First-principles data

Compound  Symmetry  Theory  Result
InAgMg₂  I4/mmm  r2SCAN  d_NN(Mg–Ag) 3.01 Å; d_NN(Mg–In) 3.01 Å
Pu₃PdCs₂O₁₂  R-3  r2SCAN+U  d_NN(Pu–O) 1.92 Å; d_NN(Pd–O) 1.98 Å; d_NN(Cs–O) 3.37 Å
CrPt2Cu  P4/mmm  r2SCAN  d_NN(Cr–Pt) 2.68 Å; d_NN(Pt–Cu) 2.68 Å
Am4S7  P-42m  r2SCAN  closest S–S contact distance 2.77 Å; d_NN(Am–S) 2.84 Å
Tb₂SmRb₃Te₆  C2/m  r2SCAN+rVV10  d_NN(Tb–Te) 3.11 Å; d_NN(Sm–Te) 3.14 Å; d_NN(Rb–Te) 3.59 Å
Rh₂Y₆O  P2₁/c  r2SCAN  d_NN(Y–O) 2.41 Å; d_NN(Y–Rh) 2.72 Å
Zr3TiAs2  Immm  r2SCAN  d_NN(Zr–Ti) 2.74 Å; d_NN(Ti–As) 2.77 Å; d_NN(Zr–As) 2.81 Å
Ga₇AgLa₂  P-4m2  r2SCAN  closest Ga–Ga contact distance 2.47 Å; d_NN(Ag–Ga) 2.61 Å; d_NN(La–Ga) 3.35 Å